DFT results

| Compound | Space group | Case | Theory | E_m (Cu_i, lowest-barrier path, MLIP) [eV] |
|---|---|---|---|---|
| CoTa2O6 | P42/mnm | ion: Cu, by: interstitial, directions: 1 | a learned potential (on structures that it relaxed and DFT didn't) | 0.61 |